We ran vdW-DF3-opt2 on the (11-20) surface of AlCHf2 MAX phase (8.1 Å thick film) and found that its computed energy band gap is 0.0 eV. When the (101) surface of GeMoSi (No. 129) (12.4 Å thick film) is calculated with HSE06, the computed energy band gap is 0.0 eV. We ran HSE06 on Co2Cu6NiPt7 (No. 1) and found that its computed energy band gap is 0.0 eV. We ran SCAN+rVV10 on Cd3PbS4 (Pm-3m) and found that its computed energy band gap is 0.0 eV.